Calculated properties

compound & symmetry & case & functional & result & measured \\
\hline
LiBe$_{3}$O(BO$_{3}$)(CO$_{3}$) & P1 & - & r²SCAN & density 2.44 g/cm³; signed distance to the hull of all other phases (positive above) 86 meV/atom; cohesive energy E$_{c}$ 6.01 eV/atom & - \\
LaGaTe$_{3}$ & Pmn2$_{1}$ & - & r2SCAN+rVV10 & density 6.12 g/cm³; signed distance to the hull of all other phases (positive above) 33 meV/atom; cohesive energy E$_{c}$ 4.07 eV/atom & LaGaTe3 (hexagonal): density 6.41 g/cm³ (X-ray density) \\
Sc$_{2}$W$_{4}$C$_{3}$ & C2/m & non-spin-polarized & r²SCAN & density 11.94 g/cm³; cohesive energy E$_{c}$ 7.37 eV/atom; Fermi-level density of states 0.206 per eV per atom & - \\
Ba$_{2}$OSe & Pmmn & - & r2SCAN+rVV10 & density 5.26 g/cm³; signed distance to the hull of all other phases (positive above) 25 meV/atom; cohesive energy E$_{c}$ 5.09 eV/atom & - \\
Fe$_{2}$ScVO$_{6}$ & R3 & - & r2SCAN+U & density 4.79 g/cm³ & - \\
Nb5Ga3 & I4/mcm & - & r²SCAN & density 8.32 g/cm³; signed distance to the hull of all other phases (positive above) 10 meV/atom; cohesive energy E$_{c}$ 5.50 eV/atom; Fermi-level density of states 0.52 per eV per atom & - \\
In$_{2}$RuO$_{5}$ & C2/m & - & r²SCAN & density 7.02 g/cm³; signed distance to the hull of all other phases (positive above) 95 meV/atom; cohesive energy E$_{c}$ 4.67 eV/atom; Fermi-level density of states 0.14 per eV per atom & - \\
MnIr2O5 & C2/m & - & r2SCAN+U & density 9.70 g/cm³; signed distance to the hull of all other phases (positive above) 67 meV/atom; Fermi-level density of states 0.36 per eV per atom & - \\
Li$_{6}$O$_{2}$(O$_{2}$) & P$\bar{3}$m1 & - & r²SCAN & density 2.09 g/cm³; signed distance to the hull of all other phases (positive above) 47 meV/atom; cohesive energy E$_{c}$ 3.84 eV/atom & - \\
Ba$_{4}$Ag$_{2}$PbBi$_{2}$Te$_{4}$Se$_{2}$ & R$\bar{3}$m & - & r2SCAN+rVV10 & density 6.33 g/cm³; signed distance to the hull of all other phases (positive above) 111 meV/atom; cohesive energy E$_{c}$ 3.78 eV/atom; Fermi-level density of states 0.02 per eV per atom & - \\
Zn3MoO6 & P63/mcm & - & r²SCAN & density 5.21 g/cm³; signed distance to the hull of all other phases (positive above) 344 meV/atom; cohesive energy E$_{c}$ 4.21 eV/atom & - \\
Hf$_{2}$Te$_{5}$ & P2$_{1}$/m & - & r2SCAN+rVV10 & density 7.82 g/cm³; signed distance to the hull of all other phases (positive above) 15 meV/atom; cohesive energy E$_{c}$ 4.53 eV/atom; Fermi-level density of states 0.23 per eV per atom & - \\
L21 Rh$_{2}$MnSi & - & - & r²SCAN & density 9.12 g/cm³; signed distance to the hull of all other phases (positive above) -16 meV/atom; cohesive energy E$_{c}$ 5.44 eV/atom; Fermi-level density of states 0.27 per eV per atom & - \\
NbSeF$_{2}$ & P4/mmm & - & r2SCAN+rVV10 & density 4.42 g/cm³; signed distance to the hull of all other phases (positive above) 83 meV/atom; cohesive energy E$_{c}$ 5.16 eV/atom & - \\
Cs2AuSn & I-4c2 & - & r²SCAN & density 5.63 g/cm³; signed distance to the hull of all other phases (positive above) 42 meV/atom; cohesive energy E$_{c}$ 2.35 eV/atom & - \\
Sr$_{3}$AlWN$_{5}$ & P1 & - & r²SCAN & density 5.54 g/cm³; signed distance to the hull of all other phases (positive above) 122 meV/atom; cohesive energy E$_{c}$ 5.24 eV/atom & - \\
Mo$_{3}$Al$_{4}$B$_{2}$ & C2 & - & r²SCAN & density 5.70 g/cm³; signed distance to the hull of all other phases (positive above) 197 meV/atom; cohesive energy E$_{c}$ 5.10 eV/atom; Fermi-level density of states 0.41 per eV per atom & - \\
Li$_{3}$TiN$_{2}$ & Ia$\bar{3}$ & - & r²SCAN & density 2.85 g/cm³; signed distance to the hull of all other phases (positive above) 114 meV/atom; cohesive energy E$_{c}$ 4.12 eV/atom; Fermi-level density of states 0.36 per eV per atom & - \\
Au$_{2}$WTe$_{4}$ & I$\bar{4}$2m & - & r2SCAN+rVV10 & density 8.57 g/cm³; cohesive energy E$_{c}$ 3.70 eV/atom & - \\
LaSbTe3 & P2/m & - & r2SCAN+rVV10 & density 6.68 g/cm³; signed distance to the hull of all other phases (positive above) 30 meV/atom; cohesive energy E$_{c}$ 3.91 eV/atom; Fermi-level density of states 0.17 per eV per atom & - \\
CuZn$_{2}$MnInO$_{5}$ & R3m & - & r2SCAN+U & density 5.75 g/cm³; signed distance to the hull of all other phases (positive above) 38 meV/atom & - \\
MgIn$_{2}$SiN$_{4}$ & Pc & - & r²SCAN & density 5.45 g/cm³; signed distance to the hull of all other phases (positive above) 28 meV/atom; cohesive energy E$_{c}$ 4.50 eV/atom & - \\
Au$_{3}$SbSe$_{4}$ & C2/m & non-spin-polarized & r2SCAN+rVV10 & density 8.67 g/cm³; cohesive energy E$_{c}$ 3.23 eV/atom & - \\
BaYGe$_{2}$ & P4/mmm & - & r²SCAN & density 5.31 g/cm³; signed distance to the hull of all other phases (positive above) 208 meV/atom; cohesive energy E$_{c}$ 4.12 eV/atom; Fermi-level density of states 0.46 per eV per atom & - \\
Ba$_{2}$AgSb & Fm$\bar{3}$m & - & r2SCAN+rVV10 & density 5.95 g/cm³; signed distance to the hull of all other phases (positive above) 48 meV/atom; cohesive energy E$_{c}$ 3.47 eV/atom & - \\
TiMo$_{3}$Sn$_{2}$ & P3m1 & - & r²SCAN & density 7.29 g/cm³; signed distance to the hull of all other phases (positive above) 84 meV/atom; cohesive energy E$_{c}$ 4.73 eV/atom; Fermi-level density of states 0.46 per eV per atom & - \\
Ca$_{3}$IrO$_{5}$ & Pnnm & - & r2SCAN+rVV10 & density 5.79 g/cm³; signed distance to the hull of all other phases (positive above) 46 meV/atom; cohesive energy E$_{c}$ 5.67 eV/atom & - \\
monoclinic Nb6C5 & C2/m & no spin & r²SCAN & density 7.63 g/cm³; cohesive energy E$_{c}$ 7.67 eV/atom; Fermi-level density of states 0.359 per eV per atom & - \\
Ba$_{2}$WO$_{3}$N & Immm & - & r²SCAN & density 7.89 g/cm³; signed distance to the hull of all other phases (positive above) 64 meV/atom; cohesive energy E$_{c}$ 5.94 eV/atom; Fermi-level density of states 0.18 per eV per atom & - \\
NbWCo2 & Cmmm & - & r²SCAN & density 11.85 g/cm³; signed distance to the hull of all other phases (positive above) 109 meV/atom; cohesive energy E$_{c}$ 5.92 eV/atom; Fermi-level density of states 0.60 per eV per atom & - \\
HgAs4 & P21/c & - & r2SCAN+rVV10 & density 6.60 g/cm³; signed distance to the hull of all other phases (positive above) 52 meV/atom; cohesive energy E$_{c}$ 2.55 eV/atom & - \\
K3SmSb2 & #164 & no spin & r2SCAN+rVV10 & density 4.26 g/cm³ & - \\